DFT results

compound & symmetry & method & heat of formation [eV/atom] \\
\hline
cobalt diphosphide & #14 & revPBE & -0.5 \\
alpha-sodium antimony disulfide & - & PBE+D3 & -0.8 \\